Calculated properties

r2SCAN gives TaPbSeS (C2/m) a calculated Eg of 0.00 eV.